Computed values

anatase TiO2 [I41/amd, no. 141]; PBEsol; elastic constant C44 46.34 GPa; Poisson's ratio (Hill average) 0.362; longitudinal speed of sound in a polycrystal 8.281 km/s; transverse speed of sound in a polycrystal 3.846 km/s; elastic Debye temperature 573.9 K; vs experimental value: TiO2 (P42/mnm): Poisson's ratio 0.28 (296 K, purity 99.6%, sample density 4.01 g/cm3); TiO2 (phase not stated): longitudinal speed of sound 9.26 km/s (298 K), Debye temperature 760 K (limit as T approaches 0 K); TiO2 (rutile, P42/mnm): transverse speed of sound 5.14 km/s (polycrystal)
Al3 As2 P1 [I-4m2, no. 119]; PET-OMat-S (machine-learned potential); elastic constant C44 53.36 GPa; Poisson's ratio (Hill average) 0.258; Vickers hardness (empirical estimate) 6.283 GPa; longitudinal speed of sound in a polycrystal 6.307 km/s; transverse speed of sound in a polycrystal 3.604 km/s; elastic Debye temperature 421.6 K
LuRu2Si2 [I4/mmm]; PET-OMAD-S (machine-learned potential); elastic constant C44 53.97 GPa; Poisson's ratio (Hill average) 0.320; longitudinal speed of sound in a polycrystal 5.204 km/s; transverse speed of sound in a polycrystal 2.679 km/s; elastic Debye temperature 355.6 K
Ge1 N2 Zn1 [R3m, no. 160]; PET-OMAD-S (machine-learned potential); elastic constant C44 68.84 GPa; Poisson's ratio (Hill average) 0.287; longitudinal speed of sound in a polycrystal 6.620 km/s; transverse speed of sound in a polycrystal 3.620 km/s; elastic Debye temperature 532.5 K
B1 Ga1 P2 [P3m1, no. 156]; SevenNet-l3i5 (machine-learned potential); elastic constant C44 49.34 GPa; Poisson's ratio (Hill average) 0.298; Vickers hardness (empirical estimate) 6.702 GPa; longitudinal speed of sound in a polycrystal 6.435 km/s; transverse speed of sound in a polycrystal 3.454 km/s; elastic Debye temperature 456.6 K
β-Sn [I41/amd, no. 141]; PBEsol; elastic constant C44 22.07 GPa; vs experimental value: C44 22 GPa (tetragonal, single crystal, 298 K, adiabatic)
O2 Rb1 [I4/mmm, no. 139], in the BaO2 lattice; PBE+D3; elastic constant C44 -5.24 GPa
half-Heusler TiNiGe; PBE; elastic constant C44 93.15 GPa; Poisson's ratio (Hill average) 0.261; longitudinal speed of sound in a polycrystal 6.256 km/s; transverse speed of sound in a polycrystal 3.560 km/s; elastic Debye temperature 476.2 K
Heusler ScCu2In [Fm-3m]; PBEsol; elastic constant C44 81.12 GPa; Poisson's ratio (Hill average) 0.302; longitudinal speed of sound in a polycrystal 4.919 km/s; transverse speed of sound in a polycrystal 2.621 km/s; elastic Debye temperature 348.6 K
Ag1 Cu2 Ni1 [I4/mmm, no. 139]; PET-OMat-S (machine-learned potential); elastic constant C44 67.41 GPa; Poisson's ratio (Hill average) 0.364; longitudinal speed of sound in a polycrystal 4.562 km/s; transverse speed of sound in a polycrystal 2.109 km/s; elastic Debye temperature 301.1 K
LaAl2As2 [P-3m1]; PET-OMat-S (machine-learned potential); elastic constant C44 46.15 GPa; Poisson's ratio (Hill average) 0.297; longitudinal speed of sound in a polycrystal 4.540 km/s; transverse speed of sound in a polycrystal 2.438 km/s; elastic Debye temperature 285.4 K
Hg2 Mg1 Te3 [P3m1, no. 156]; PBEsol; elastic constant C44 10.68 GPa; Poisson's ratio (Hill average) 0.356; longitudinal speed of sound in a polycrystal 2.935 km/s; transverse speed of sound in a polycrystal 1.386 km/s; elastic Debye temperature 143.0 K